DFT results

Ti₇In₄ (#166) (+1% uniaxial strain along [0001], other dimensions held) was studied in DFT-PBEsol, where its average distance from each atom to its closest neighbor equals 2.791 Å, its minimum distance from Ti to its nearest neighbors equals 2.697 Å and its longest Ti–X distance (X = first-shell neighbor) equals 3.048 Å.